Calculated properties

| Compound | Symmetry | Method | Result |
|---|---|---|---|
| CsLaS<sub>2</sub> (cesium lanthanum sulfide) | P6<sub>3</sub>/mmc, no. 194 | MACE-MPA-0 (machine-learned potential) | average volume per atom 33.0 Å3/atom |
| In<sub>3</sub>Ga<sub>2</sub>N<sub>5</sub> (indium gallium nitride) | C2/m, no. 12 | r²SCAN | calculated density 8.054 g/cc; average nearest-neighbour interatomic distance 2.184 angstrom; cell parameter a 10.58 angstrom; b-axis length 3.165 angstrom; cell length c 7.807 angstrom; lattice angle β of the conventional cell 119.2 degrees |